Crystal; Space group; Theory; Density ρ [g/cm^3]; Energy above the lowest-energy combination of other phases [meV atom⁻¹]; E_coh [eV per atom]
MgGa2GeN4; No. 121; r2SCAN meta-GGA; 5.25; 23; 4.45